Simulation summary

ScBiO3 (No. 161)
functional: DD-RSH-CAM
calculated band gap: 4.96 eV

RuTi2 (No. 139)
functional: optB88-vdW
calculated band gap: 0.00 eV